Task: estimate the r2SCAN result for Pb2Se3SiTe [P21/m].
Answer: average Pb-site bond length (11 nearest neighbors) 3.508 angstrom